Simulation summary

the reaction SiH3CH3* → CH3* + SiH3* on Si-terminated C49-TiSi2(021) (axes a < c < b) / r²SCAN+rVV10//rev-vdW-DF2 (remark: not checked against measurements) / reaction energy at infinite separation of the adsorbed species: -1.31 eV
the reaction Ru(C2H5)Cp(CO)2* → Ru(C2H5)Cp(CO)* + CO* on Ru(0001) precovered with 1.9 (Cp) per nm², 1.59 nm² cell / harmonic transition-state theory on RPBE//rev-vdW-DF2 (remark: may be too fast, as any rise to the separated fragments isn't counted; the reactant is unbound in this method, so this means little) / log10(k_1/s⁻¹), forward step, T = 200 °C: 13.0 / log10(k_1/s⁻¹), forward step, T = 300 °C: 13.1 / log10(k_1/s⁻¹), forward step, T = 400 °C: 13.1
4H-CSi, H incorporated on the C sublattice (HC), 4H, C k site, +1 charge state, off-center H / r2SCAN / interatomic distance between H and the 3rd through 4th nearest of the silicon atoms neighboring it or its unrelaxed position: 2.63 Å / k_stretch(H–Si) for the 3rd–4th closest Si to H among those adjacent to it or to its initial site: 0.8 eV/Å²
amorphous indium gallium oxide with an atomic In:Ga ratio of 1:1, O atom (bonded to 3 In; to 3 In and 1 Ga without the defect; 2.32 Å from the defect) at an O vacancy holding one H (charge +1; as H on metal; the missing O was bonded to 2 In and 2 Ga; nearest metals In at 2.2 Å, Ga at 2.4 Å, Ga at 2.4 Å, In at 2.8 Å and Ga at 3.4 Å) / HSE06 on r²SCAN geometries (remark: such values missed their lab check; a learned potential made the glass; the sign means little, as η is near 1) / C_Q(¹⁷O): -4.97 MHz
native oxide of molybdenum, modeled as amorphous MoO₃ with 4.1 OH per nm², reaction O-H* + MoOF4 → O-MoOF3* + HF, cell footprint 1.46 nm², gas pressure set to 10 Pa / transition-state theory on rev-vdW-DF2//r²SCAN+rVV10 (remark: this method missed its lab check on sticking probabilities; a lower path may exist; from a constrained structure, not a true saddle; one patch of a glass that a learned potential made; with estimated vibrations) / Arrhenius activation energy of the surface reaction starting from the adsorbed state at 250 °C: 0.62 eV / decadic logarithm of the rate coefficient in s⁻¹ for reaction out of the adsorbed state at 250 °C: 7.0 / log10 of the reaction probability per surface collision at 250 °C: -3.4
InSb in F-43m, Sb on In's site at the intrinsic stacking fault on (111), charge 0, relative to its site in the bulk / r²SCAN (VASP) (remark: not checked against measurements; the reference site may not be converged) / E_site at d = 0.5 Å from the fault center (cation-face side, hexagonal layer): -0.068 eV / site energy E_site in hexagonal (ABA) stacking at a distance of 3.3 Å from the central plane of the fault in the anion-face direction: -0.025 eV / segregation energy in a cubic-stacked layer 4.3 Å from the fault centre towards the cation face: -0.023 eV / relative defect energy ΔE at a cubic (k) site 7.1 Å from the fault mid-plane towards the anion-polar face: 0.075 eV
Gd-substituted polar orthorhombic Hf₀.₅Zr₀.₅O₂ with Gd on 6.25% of cation sites and 1.56% of the O sites vacant to compensate it, (001) film, -2% biaxial strain, Hf₁₅Zr₁₅Gd₂O₆₃ SQS cell, homogeneous polarization switching via Pbcm with O crossing the cation planes / r²SCAN+rVV10 (remark: 4f levels left out) / transition-state cell volume normalised by the number of cation sites: 32.79 Å³ / theoretical bandgap energy (at the transition state): 3.76 eV
amorphous gallium zinc oxide with an atomic Ga:Zn ratio of 1:1, Zn atom (bonded to 4 O at 1.94 to 2.18 Å), non-defective cell, melt-quench realization 2 / HSE06 on r²SCAN geometries (remark: such values missed their lab check; a learned potential made the glass) / C_Q (e²qQ/h) of ⁶⁷Zn: 25.7 MHz